When Mo2SSe2Te in Pm (+1% (001) biaxial strain) is calculated with HISS, the theoretical bandgap is 1.36 eV.
When the Ni-Ga-Sn compound Ni2Ga2Sn in P-3m1 (-4.5% (0001) biaxial strain) is calculated with LDA, the N(E) within ~0.2 eV of EF is 0.284 states/eV per atom, the strain energy is 43.21 meV atom⁻¹ and the mean in-plane stress (negative in compression) is -10.24 GPa.
When CuSeO3 in P-1 (in the AgSeO3 lattice) is calculated with rVV10, the mean nearest-neighbor separation is 1.816 angstrom and the average Cu-site bond length (4 nearest neighbors) is 2.038 angstrom.
We ran PBEsol+D3(BJ) on ZnCd5S4Te2 in P1 (remark: doubtful: it includes the strain energy of another functional's geometry) and found that its formation energy from the elements is -0.51 eV per atom.